{"formula": "amorphous Zn2SiO4", "case": "reaction Si-O + NH3 → Si-NH2 + H-O of one molecule with one Si-O bond, at one 1.6 Å bond picked for a low transition state, with the attacked Si bonded to 4 O, and the leaving O to 1 Si and 1 Zn at an angle of 109° to the bond, before the molecule comes", "xc": "r²SCAN+rVV10", "remark": "a learned potential made the glass", "Bader charge of the attacked Si [e]": 3.22, "Bader charge of the leaving O [e]": -1.50}
{"formula": "4H-silicon carbide", "case": "complex formed by a Mg-on-Si substitution and a Si-site vacancy, on two quasi-cubic Si lattice sites, total spin moment 1 μB in the -1 charge state and 2 μB in the -2 charge state, a metastable rather than ground state in the -2 charge state", "xc": "HISS", "remark": "the same atoms are lower as another defect; may be a broken-symmetry spin state; the spin is unsure; the pair isn't bound at some charges", "mass-weighted displacement ΔQ between the charge states (-1/-2) [amu^½ Å]": 1.51, "largest displacement of an atom between the charge states (-1/-2) [Å]": 0.26}
{"formula": "hydroxylated monoclinic (-111) HfO2 with surface densities of 2.3 × 10¹⁴ cm⁻² terminal OH, 2.3 × 10¹⁴ cm⁻² bridging OH and 2.3 × 10¹⁴ cm⁻² H2O", "case": "surface O atom (bonded to H and Hf, and to Al of the adsorbate; 0.2 Å below the adsorbate-free surface's top heavy atom) beside the adsorbed product of the step O-H* + AlMe2(OiPr) → O-AlMe(OiPr)* + CH4, θ = 0.76 nm⁻²", "xc": "PBEsol ΔSCF on r²SCAN+rVV10 geometries", "remark": "its lab check passed, but had no case like this; the product may have lower forms", "core-level O 1s binding energy (from the vacuum level of the adsorbate-free surface, calibrated to one measured line) [eV]": 537.28, "core-level O 1s binding-energy shift (relative to the substrate's own line) [eV]": 2.39}
{"formula": "alpha-quartz SiO2", "sg": "P3221", "case": "Ge on Si's site next to interstitial Na, net spin 1 μB at charge 0 and 0 μB at charge -1, in a metastable form at charge 0", "xc": "HISS", "remark": "it has rearranged away from the named sites; one charge is never the lowest (negative U); such values missed their lab check", "emission width at 0 K (electron capture at charge 0) [eV]": 0.67, "emission width at 0 K (hole capture at charge -1) [eV]": 0.63}
{"formula": "In-Zn-O in the amorphous phase (In:Zn at. ratio 1:2)", "case": "O atom (bonded to 3 In and 1 Zn; 3.04 Å from the defect) at an O vacancy holding one H (charge -1; as H on metal; the missing O was bonded to 2 In and 2 Zn; nearest metals Zn at 1.9 Å, In at 2.1 Å, Zn at 2.4 Å, In at 2.5 Å and Zn at 2.9 Å)", "xc": "HSE06 on r²SCAN geometries", "remark": "such values missed their lab check; a learned potential made the glass; it may ionize in a larger cell; metals trap two of the electrons, and in HSE06 such forms are almost never as stable as charge +1; includes a lasting rearrangement of the glass", "quadrupole coupling C_Q of ¹⁷O [MHz]": -3.61}
{"formula": "bare β-Ga2O3(010)", "case": "ordered monolayer of the thiol C12H26S (R-SH → RS* + H*, R = dodecyl, H* on a surface anion), 2.91 molecules per nm², 2 per cell", "xc": "optB88-vdW on rev-vdW-DF2 geometries", "remark": "this kind of calculation missed its lab check; such changes were mostly too negative", "change in work function on coating (the step in the vacuum level, with no band bending) [eV]": -1.26}
{"formula": "HZO", "sg": "Pc, no. 7", "case": "complex formed by a Sr-on-Hf substitution and an O-site vacancy, polar o-phase, (001) planes stacked Hf/Zr/Hf/Zr, q = +1, spin state S = 1/2, O site with a first shell of 2 Hf + 1 Zr at d_avg = 2.11 Å, local symmetry ~C1", "xc": "DD-PBE0 on HSE06 geometries", "remark": "this charge is never the stable one", "net spin on all the Hf atoms [electrons]": -0.01, "net spin on all the O atoms [electrons]": 1.02, "net spin on all the Sr atoms [electrons]": 0.01, "net spin on all the Zr atoms [electrons]": -0.02}
{"formula": "In-Zn-O in the amorphous phase (In:Zn at. ratio 1:5)", "case": "13 O atoms (those within 4 Å of the defect) at an O vacancy (charge 0; the missing O was bonded to 4 Zn; nearest metals Zn at 1.7 Å, Zn at 1.8 Å, Zn at 1.9 Å, Zn at 2.1 Å and Zn at 3.2 Å)", "xc": "r2SCAN", "remark": "not checked against measurements; a learned potential made the glass; it may ionize in a larger cell", "mean initial-state O 1s binding-energy shift (relative to the same atoms without the defect) [eV]": 0.07}
{"formula": "CuCl(110)", "case": "ligand transfer Cl* + Hhfac → hfac* + HCl, which hands hfac to a top Cu atom (originally bonded to 3 Cl), 1.60 nm² cell", "xc": "HSE06-D3(BJ)//r²SCAN+rVV10", "remark": "not checked against measurements; the whole slab distorted, so it may not be the real surface", "adsorption energy before reaction (negative if bound) [eV]": -0.70, "reaction energy (from the separated reactants to the separated products, in the surface's lowest form found) [eV]": 1.02}
{"formula": "the fourth transition state in the aqueous cleavage of the Ge-O bond of Ge(OH)3-OH by water", "case": "3 further explicit waters, in pure water, associative path; at this point: Ge-O breaks", "xc": "ωB97M-V/SMD//B3LYP-D4", "Ge-O Wiberg bond order (bond to the leaving group)": 0.17, "intrinsic atomic orbital charge on the central Ge [e]": 1.76, "intrinsic atomic orbital charge on the leaving O [e]": -0.76}
{"formula": "freestanding (001)-oriented film of TiO2 in the α-PbO2 structure (Pbcn, 6 cation layers thick)", "case": "indexing cell 4.5 × 5.5 × 4.9 Å, surface cell 2×1, H2O coverage per face: 5 per 50 Å²", "xc": "r²SCAN+rVV10", "remark": "not checked against measurements; these methods wrongly put other TiO2 phases below rutile", "energy relative to the bulk rutile (P42/mnm) phase and free H2O at 0 K [meV per cation]": -152.5, "energy of the crystal that it was cut from relative to the bulk rutile (P42/mnm) phase [meV per cation]": -26.6}
{"formula": "SiO2/Si(001) stack", "case": "added C atom (bonded to 1 H at 1.11 Å and 3 Si at 1.95 to 1.96 Å; 4.0 Å into the Si from the interface) at C on Si's site with added H (charge 0; spin moment 1 μB; 3.7 Å into the Si from the interface) in a stack", "xc": "HSE06", "remark": "one small model of the interface", "intrinsic-atomic-orbital (IAO) charge of C (ground state) [e]": -0.83}